Within r²SCAN+rVV10, the band of the Mo-O stretch of O bonded to Mo and Si (mixed with the Si-O stretch of O bonded to Mo and Si; one mode per cell) at the reacting site before the step O-MoCl4* + AlMe3 → O-MoMeCl3* + AlMe2Cl (earlier: MoCl5 binds at O-H and loses Cl as HCl) on OH-terminated α-cristobalite SiO2(101) with 4.9 single Si-OH groups per nm² (1.6 nm² per periodic cell) (remark: not checked against measurements) is found to have an infrared intensity per cell for polarization perpendicular to the surface of 370 km/mol.